compound  symmetry  system  functional  cell spin magnetic moment [μ_B]  highest spin moment of any atom [μ_B]
RbNiInCl6  P312, No. 149  neutral Cl_i, 27-atom supercell  PBEsol  5  1.284
Rb2AgCrCl6  Fm-3m, No. 225  neutral V_Ag, 40-atom supercell  BEEF-vdW  11  2.822